Simulation summary

| Crystal | Space group | Case | Theory | Result |
|---|---|---|---|---|
| cubic BAs | F-43m | Ge substituting for As, 1 in 16 | DFT-PBEsol | lattice parameter a 4.777 Å; average bond length at the dopant site (4 nearest neighbors) 2.074 Å; change in average atomic volume -0.072 % |
| D019 WIr₃ | P6₃/mmc | Re_W defect, 1-in-6 replacement | DFT-r2SCAN | substitutional energy 0.95 eV |